Simulation summary

Crystal	Space group	Case	Functional	Volume per atom [Å³/atom]
Laves phase KBi$_2$	-	-	DFT-LDA	33.8
cubic Y$_3$ScGa$_4$	Im-3m, no. 229	-	r2SCAN meta-GGA	21.7
hexagonal ScRhGe	P-62m, no. 189	-1.6% axial strain in the [11-20] direction	HSE06 hybrid DFT	16.2
trigonal Sc$_2$GaF$_9$	P-3m1, no. 164	-1.2% axial strain in the [0001] direction	HSE06 hybrid DFT	15.4